Calculated properties

[HSE06 at r2SCAN's lattice] α-quartz SiO2 in P3221, N on O's site next to interstitial F, charge 0, C1 symmetry, local vibrational mode: the only one, shared by the defect's N and F, in a phonon gap (remark: its lab check passed, but had no case like this): mode frequency (harmonic) = 1059 cm-1
[PBEsol at r2SCAN's lattice] beta-Si₃N₄ in No. 176, Si-site Mg complexed with H in an interstitial position (Mg_Si–Hᵢ), charge 0, Cs symmetry, local vibrational mode: the 2nd highest of 3 found about its light atoms, a bend or wag of H across its bond to N (remark: may lie within the host's longitudinal optical band): mode frequency (harmonic) = 1100 cm-1
[RPBE at r2SCAN's lattice] diamond cubic Si, substitutional Ge impurity complexed with C in an interstitial position (Ge_Si–Cᵢ), charge 0, Cs symmetry, local vibrational mode: the 2nd highest of 2, mainly a stretch of Si-C: harmonic vibrational frequency (64-site supercell, single k-point) = 903 cm-1
[RPBE at r2SCAN's lattice] monoclinic HfO₂ in No. 14, O-site C complexed with H in an interstitial position (C_O–Hᵢ), charge +1, at a 3-fold site of O, C1 symmetry, local vibrational mode: the 2nd highest of 3, a bend or wag of H across its bond to C: mode frequency (harmonic) = 1329 cm-1
[rev-vdW-DF2] amorphous Si2N2O with 1.7 NH2, 3.4 OH and 3.4 NH per nm², band of the bend of OH bonded to Si (mixed with the rock of NH2 bonded to Si; the 3rd highest in wavenumber of 3 such; one mode per cell), 1.2 nm² cell (remark: such values missed their lab check in r2SCAN+rVV10; one small patch, and a learned potential made the glass): harmonic normal-mode frequency = 831 cm-1
[PBEsol] hydrogen-terminated germanium (100)-(2×1) with one hydrogen atom at each end of every dimer, band of the torsion of CH3 bonded to N (4 modes per cell) at the reacting site after the step Ge-H* + Hf(NEtMe)4 → Ge-Hf(NEtMe)3* + HNEtMe, cell area 1.3 nm² (remark: the product may have lower forms): ω_harm (intensity-weighted mean) = 283 cm-1
[RPBE at r2SCAN's lattice] α-GaN, Ga-site Al complexed with F in an interstitial position (Al_Ga–Fᵢ), charge +1, Cs symmetry, local vibrational mode: the highest of 7: mode frequency (harmonic) = 781 cm-1
[r2SCAN+rVV10] hydroxylated β-Ga2O3(010), with 5.8 terminal OH and 5.8 bridging OH per nm², band of the Ga-O stretch of OH bonded to Ga (the 3rd highest in wavenumber of 3 such; 2 modes per cell), 1.4 nm² cell (remark: such values missed their lab check in r2SCAN+rVV10; noisy force constants): ω_harm (intensity-weighted mean) = 504 cm-1, harmonic wavenumber after deuteration (H → D) = 492 cm-1
[rev-vdW-DF2] bare α-Al₂O₃(0001) slab, band of the antisymmetric deformation of CH3 bonded to N (mixed with the antisymmetric deformation of CH3 bonded to Si; 4 modes per cell) at the reacting site after the step SiMe3(NMe2) → SiMe3* + NMe2*, cell area 1.4 nm² (remark: such values missed their lab check in r2SCAN+rVV10; the product may have lower forms): ω_harm (intensity-weighted mean) = 1433 cm-1
[RPBE at r2SCAN's lattice] 4H-SiC, Si-site vanadium complexed with H in an interstitial position, 4H polytype, charge +1, C1 but nearly Cs symmetry, local vibrational mode: the highest of 2, mainly a stretch of C-H (remark: rough, as the stretch pulls hard on its neighbours): mode frequency (harmonic) = 2931 cm-1